Compound & Case & Theory & Remark & Result \\
\hline
vapor-phase ligand metathesis of MoHCl3 with AlH3 giving MoH2Cl2 and AlH2Cl & - & ωB97X-D3(BJ) & - & Mo-H distance (new bond in the first product) 1.67 Å; Mo-H Mayer bond order (new bond in the first product) 0.98; Hirshfeld charge on the Mo in the first product 0.56 e; Al-Cl distance (new bond in the second product) 2.10 Å; Al-Cl Mayer bond order (new bond in the second product) 1.18; Hirshfeld charge on the Al in the second product 0.52 e \\
Q³ α-cristobalite SiO2(101) surface (4.9 SiOH nm⁻²) & gain peak (mostly the antisymmetric deformation of CH3 bonded to Si; the lower in wavenumber of 2 such) in the infrared difference spectrum (after less before, reacting groups only, field normal to the surface, 20 cm-1 line width) of the step O-H* + SiMe3(NMe2) → O-SiMe3* + HNMe2, cell area 1.6 nm² & r2SCAN+rVV10 & not checked against measurements; the product may have lower forms & infrared intensity gained (per cell, as that of one line of the same height) 2.4 km/mol \\
amorphous In-Ga-Zn oxide (In:Ga:Zn = 2:3:1) & In atom (neighbours O at 2.13, 2.14, 2.14, 2.21 and 2.21 Å; H at 1.92 Å; nearest metal Ga at 3.17 Å; 1.92 Å from the defect) at interstitial H (charge -1; as H on metal; nearest metals In at 1.9 Å, In at 1.9 Å, In at 2.8 Å, Ga at 3.0 Å and Ga at 3.1 Å) & HSE06 on r2SCAN geometries & such values missed their lab check, which had only other elements; a learned potential made the glass; usually not the lowest form at this charge; includes a lasting rearrangement of the glass & quadrupole coupling C_Q of ¹¹⁵In 132 MHz; field-gradient asymmetry η 0.44 \\
wz-GaN with a cation-site Lu concentration of 33.3% & (0001)-oriented film at +2% biaxial strain, single Ga32Lu16N48 special quasirandom structure & r²SCAN & not checked against measurements & lattice constant a 3.432 Å; lattice constant c 5.168 Å \\